1. Al$_{2}$NiFe (space group No. 225): PBE magnetic moment 0.08 μB/atom
2. CsMnP (space group P4/nmm): PBEsol magnetic moment 0.55 μB/atom
3. VHfSe$_{4}$ (space group No. 12), two-dimensional crystal, 2 layers: PBEsol magnetic moment 0.18 μB/atom
4. RuFe (space group Pm-3m), (110) surface, 10.5 Å film: PBEsol magnetic moment 1.54 μB/atom
5. Co$_{2}$Fe$_{3}$(001) surface (space group No. 139), 7.0 Å film: PBEsol magnetic moment 2.45 μB/atom
6. FeTl$_{2}$GeTe$_{4}$(100) surface (space group No. 121), 4.1 Å film: PBEsol magnetic moment 0.50 μB/atom
7. gamma-Ni: PW91 magnetic moment 0.64 μB/atom [lab value: saturation moment per atom = 0.6 μB (bulk)]
8. Ni$_{2}$CoMnB$_{2}$ (space group No. 42): PW91 magnetic moment 0.47 μB/atom